{"compound": "Si: silicon with 1 O and 1 H added, and 1 Si removed, in charge state −1, structure e6172f", "method": "DFT (r2SCAN)", "net change in energy since the start [eV]": -1.05}